Simulation summary

CoNi (C2/m, monoclinic) by r²SCAN -> magnetic moment 1.30 μB/atom [observed: CoNi (Fm-3m): saturation moment per atom 1.2 μB (extrapolated to 0 K and infinite field, magnetic induction)]
F$_7$K$_3$Si (P4/mbm, tetragonal) by GGA-PBEsol (remark: doubtful) -> hole mass (harmonic mean over directions) 5.676 m_e
Ag2Cu7 (P-31m) by r2SCAN+rVV10 -> volume 12.7 Å³/atom
HNaSe (P4mm, tetragonal) by optB88-vdW (remark: doubtful) -> hole mass (harmonic mean over directions) 1.232 m_e
Cd$_3$S$_2$Te (Cm, monoclinic) by GGA-PBEsol -> volume 27.7 Å³/atom
As$_6$In$_7$P (R3m, rhombohedral) by MACE-MPA-0 (machine-learned potential) -> bulk modulus 55 GPa
AlCa$_2$O$_6$Sb (Fm$\bar{3}$m, cubic) by MACE-MPA-0 (machine-learned potential) -> lowest optical phonon at the zone centre (negative if imaginary) -204.7 cm⁻¹
ordered GaSe$_{0.75}$S$_{0.25}$ (P6$_3$mc, hexagonal), uniaxial strain ∥ [1$\bar{1}$00]: -1.2% by rev-vdW-DF2 -> hole mass (harmonic mean over directions) 0.259 m_e, energy relative to the unstrained cell 1.038 meV/atom, uniaxial stress, positive in tension -1.062 GPa